DFT results

MnFeNi6 (space group P4/mmm), +0.5% biaxial strain in the (001) plane by DFT-PBE → net magnetization 1.25 μ_B/atom
Pd$_{5}$PtFeMn (space group Pmmm), on the lattice of MnFePtNi5 by LAK → net magnetization 1.13 μ_B/atom